First-principles data

When Bi5S12Sb3 [Pm] is calculated with MS1 (remark: doubtful: it includes the strain energy of another functional's geometry), the formation energy referenced to the Pnma phases of Sb2S3 and Bi2S3 is 4.394 meV per atom.